Computed values

| compound | case | theory | remark | thermochemical threshold E$_{th}$(0 K) [eV] |
|---|---|---|---|---|
| gas-phase dissociative electron attachment e⁻ + SnMe3(dmae) → SnMe2(dmae) + CH3⁻ | dmae: 2-dimethylaminoethoxo | B2GP-PLYP-D3(BJ)//ωB97X-D3(BJ) | not checked against measurements | 2.77 |
| gas-phase dissociative ionization e⁻ + BCl(NEt2) → B(NEt2) + Cl⁺ + 2 e⁻ | - | PBE0-D3(BJ)//ωB97X-D3(BJ) | not checked against measurements | 17.00 |
| polar dissociation of an isolated InH$_{3}$(CO) molecule to InH$_{2}$(CO)⁺ and H⁻ by electron impact | - | B2GP-PLYP-D3(BJ)//ωB97X-D3(BJ) | not checked against measurements | 8.76 |
| gas-phase ion-pair formation e⁻ + GaMe2(SiCl3) → GaMe(SiCl3)⁺ + CH3⁻ + e⁻ | - | r2SCAN-D4//ωB97X-D3(BJ) | not checked against measurements | 9.58 |
| the gas-phase dissociative ionization e⁻ + AlH2Me → AlH2 + CH3⁺ + 2 e⁻ | - | CCSD(T)//ωB97X-D3(BJ) | not checked against measurements | 13.30 |
| gas-phase dissociative ionization e⁻ + Ni(OH)(Me-amd) → Ni(OH) + Me-amd⁺ (rearranged) + 2 e⁻ | Me-amd: N,N'-dimethylacetamidinato | ωB97M-V//ωB97X-D3(BJ) | not checked against measurements | 11.81 |
| OH⁻ + SiCl(OH)$_{2}$ fragmentation channel in DEA to gaseous SiCl(OH)$_{3}$ | - | B2GP-PLYP-D3(BJ)//ωB97X-D3(BJ) | not checked against measurements | 3.97 |
| Cl-loss channel forming ReO⁻ in DEA to gaseous ReOCl | - | r2SCAN-D4//ωB97X-D3(BJ) | not checked against measurements | 3.47 |
| the gas-phase dissociative ionization e⁻ + AlH(OH)2 → AlH(OH) + OH⁺ + 2 e⁻ | - | ωB97M-V//ωB97X-D3(BJ) | not checked against measurements | 18.56 |
| the gas-phase ion-pair formation e⁻ + AlH(NMe2) → Al(NMe2)⁺ + H⁻ + e⁻ | - | B2GP-PLYP-D3(BJ)//ωB97X-D3(BJ) | not checked against measurements | 9.02 |
| F-loss channel forming CBrI⁻ in DEA to gaseous CFBrI | - | ωB97M-V//ωB97X-D3(BJ) | not checked against measurements | 2.26 |
| gas-phase electron-impact dissociative ionization e + CrO$_{2}$(OH)$_{2}$ → CrO$_{2}$(OH)⁺ + OH + 2e | - | ωB97M-V//ωB97X-D3(BJ) | not checked against measurements | 13.63 |
| Cl-loss channel forming WCl$_{4}$(NCO)⁻ in DEA to gaseous WCl$_{5}$(NCO) | - | B2GP-PLYP-D3(BJ)//ωB97X-D3(BJ) | not checked against measurements | -0.82 |
| the gas-phase dissociative electron attachment e⁻ + InO → In + O⁻ | - | ωB97M-V//ωB97X-D3(BJ) | not checked against measurements | 1.89 |
| gas-phase dissociative electron attachment e⁻ + Ir(OMe) → Ir⁻ + OCH3 | - | r2SCAN-D4//ωB97X-D3(BJ) | not checked against measurements | 1.38 |
| gas-phase dissociative ionization e⁻ + GeF4(SMe2) → GeF4 + Me2S⁺ + 2 e⁻ | - | r2SCAN-D4//ωB97X-D3(BJ) | not checked against measurements | 8.97 |
| O-loss channel forming Ta(OH)⁻ in DEA to gaseous TaO(OH) | - | B2GP-PLYP-D3(BJ)//ωB97X-D3(BJ) | not checked against measurements | 7.88 |
| dissociative ionization of gaseous VCl$_{3}$I into VCl$_{2}$I + Cl⁺ + 2 e⁻ by electron impact | - | r2SCAN-D4//ωB97X-D3(BJ) | not checked against measurements | 16.53 |
| gas-phase electron-impact dissociative ionization e + BH$_{3}$(NH$_{3}$) → BH$_{3}$⁺ + NH$_{3}$ + 2e | - | B2GP-PLYP-D3(BJ)//ωB97X-D3(BJ) | not checked against measurements | 12.94 |
| the gas-phase dissociative ionization e⁻ + InHBr2 → InBr2⁺ + H + 2 e⁻ | - | B2GP-PLYP-D3(BJ)//ωB97X-D3(BJ) | not checked against measurements | 10.45 |
| electron-induced cleavage of a free GeH(OH)$_{2}$ molecule into neutral GeH(OH), the OH⁺ fragment ion and 2 outgoing electrons | - | r2SCAN-D4//ωB97X-D3(BJ) | not checked against measurements | 15.86 |
| gas-phase dissociative ionization e⁻ + ZrEtCl2 → ZrCl2 + C2H5⁺ + 2 e⁻ | - | r2SCAN-D4//ωB97X-D3(BJ) | not checked against measurements | 11.13 |
| the gas-phase dissociative ionization e⁻ + InCl2(OH2) → InCl(OH2)⁺ + Cl + 2 e⁻ | - | ωB97M-V//ωB97X-D3(BJ) | not checked against measurements | 10.71 |
| gas-phase dissociative electron attachment e⁻ + TiF2(NMe2)2 → TiF2(NMe2) + NMe2⁻ | - | PBE0-D3(BJ)//ωB97X-D3(BJ) | not checked against measurements | 2.64 |
| gas-phase dissociative ionization e⁻ + THF → C4H7O (SMILES [CH]1CCCO1) + H⁺ + 2 e⁻ | parent molecule: tetrahydrofuran | ωB97M-V//ωB97X-D3(BJ) | - | 17.37 |
| gas-phase dissociative ionization e⁻ + OsMe4 → OsMe3⁺ + CH3 + 2 e⁻ | - | CCSD(T)//ωB97X-D3(BJ) | not checked against measurements | 10.15 |
| polar dissociation of an isolated RuO$_{2}$Cl$_{2}$ molecule to RuOCl$_{2}$⁺ and O⁻ by electron impact | - | B2GP-PLYP-D3(BJ)//ωB97X-D3(BJ) | not checked against measurements; spin-contaminated | 12.75 |
| the gas-phase dissociative ionization e⁻ + SiH3O → SiH3⁺ + O + 2 e⁻ | parent molecule: siloxy radical | r2SCAN-D4//ωB97X-D3(BJ) | not checked against measurements | 12.95 |
| the gas-phase dissociative ionization e⁻ + Sc(OMe) → Sc⁺ + OCH3 + 2 e⁻ | - | ωB97M-V//ωB97X-D3(BJ) | not checked against measurements; unsure, as CCSD(T) disagrees | 10.82 |
| Zn(OH) + Cl⁻ channel of DEA to gaseous ZnCl(OH) | - | CCSD(T)//ωB97X-D3(BJ) | not checked against measurements | 1.04 |
| gas-phase dissociative electron attachment e⁻ + SnEt3Cl → SnEt2Cl⁻ + C2H5 | - | PBE0-D3(BJ)//ωB97X-D3(BJ) | not checked against measurements | 0.44 |
| polar dissociation of an isolated TeO$_{2}$Br$_{2}$ molecule to TeOBr$_{2}$⁺ and O⁻ by electron impact | - | CCSD(T)//ωB97X-D3(BJ) | not checked against measurements | 10.88 |